First-principles data

TiAg₂Al (P4/mmm) by EAM (force field) (remark: doubtful: it relaxed to a cell whose proportions differ from the given one's by over 8%) => single-crystal elastic constant C44 36.19 GPa, Poisson's ratio (Voigt–Reuss–Hill average) 0.378, longitudinal sound speed in the polycrystalline material 4.451 km s⁻¹, polycrystalline transverse sound velocity 1.974 km s⁻¹, Debye temperature ΘD from the average sound velocity 256.8 K
alpha-YSF (P4/nmm) by AM05 => single-crystal elastic constant C33 188.2 GPa, single-crystal elastic constant C44 60.34 GPa, Poisson's ratio (Voigt–Reuss–Hill average) 0.269, longitudinal sound speed in the polycrystalline material 6.365 km s⁻¹, polycrystalline transverse sound velocity 3.577 km s⁻¹, Debye temperature ΘD from the average sound velocity 472.0 K
V₅B₂C₂ (P6₃/mmc) by DFT-PBE => average volume per atom 10.1 Å^3/atom
Ga₂AsSb (Fdd2), I4̄ ordered phase by DFT-HSE06 (remark: doubtful: it includes the strain energy of another functional's geometry) => E − E(I4̄2d ordering) 0.004 meV atom⁻¹
TiIn₇ (Fm3̄m) by SevenNet-l3i5 (machine-learned potential) => lowest optical phonon frequency at Γ (imaginary shown as negative) 25.75 cm-1
Mn₆Fe₃Co₂Ni (Cm), Cm ordering, 33% unlike pairs by DFT-PBEsol => E_f -0.03 eV atom⁻¹
Al4NBi3 (Amm2), at 4 GPa by DFT (LDA) => computed E_gap 0.00 eV
Sc₃CoZn₂ (P4/mmm) by DFT-r2SCAN => average volume per atom 17.6 Å^3/atom
AgCu₂Cl₄ (P4̄2m), at a pressure of 1 GPa by r2SCAN-L (remark: doubtful: the average over energy may be far from the value at the Fermi level itself, and can even change the other way) => DOS within ~0.2 eV of EF 1.100 states/eV per atom
Cs₂NaP (P6₃/mmc) by vdW-DF3-opt2 (remark: without LO-TO splitting) => maximum zone-center phonon frequency (no LO-TO splitting) 176 cm-1
Pb2CN2Cl2 (C2/m) by HSE06+BSE => index of refraction at 589 nm (excitons included) 2.610
LaSiNbO₆ (P3̄1c) by DFT-HSE06 => Debye temperature ΘD from the average sound velocity 513.7 K
CrAg₅ (C2/m) by LAK => DOS within ~0.4 eV of EF 0.307 states/eV per atom, maximum site-projected spin moment 4.067 μB
SnSi₂O₆ (C222), C222 ordering, 33% unlike pairs by DFT-r2SCAN => average volume per atom 15.9 Å^3/atom
Fe2InSi (P4/mmm), on the lattice of Fe2AlSi by DFT-PBEsol => mean nearest-neighbour distance 2.360 Å, avg. NN distance at the In site (14 neighbors) 2.633 Å
Ca₂W₂N₅ (C2/m) by PET-OMAD-S (machine-learned potential) => Hill-averaged shear modulus GH 53.83 GPa, E_Hill 142.3 GPa, Poisson's ratio (Voigt–Reuss–Hill average) 0.321, longitudinal sound speed in the polycrystalline material 5.558 km s⁻¹, polycrystalline transverse sound velocity 2.851 km s⁻¹, Debye temperature ΘD from the average sound velocity 390.5 K
Ba₂Au₃Pb₄As (P4̄m2) by rMS-RPBEl => E_f -0.47 eV atom⁻¹
LuNiIn2 (Cmcm) by AM05 => DOS within ~0.2 eV of EF 0.418 states/eV per atom
CdSr₂O₃ (Immm) by WC => computed E_gap 1.83 eV
SrSbO₃ (C2/m), in the SrBiO₃ lattice by DFT-r2SCAN => mean nearest-neighbour distance 2.191 Å, avg. NN distance at the Sb site (6 neighbors) 2.188 Å
C₆H₉N₃S₂ (P2₁), under biaxial strain of +3% in the (001) plane by DFT (LDA) => electron effective mass m* 2.13 m₀
C2N2O6S2 (C2/c), at 3 GPa by HISS => electron effective mass m* 2.97 m₀
InAuSb (F4̄3m) by DFT-r2SCAN => E_f -0.08 eV atom⁻¹
Rh₂Ni₄In₇Sn (Pm) by DFT-PBEsol => average volume per atom 18.6 Å^3/atom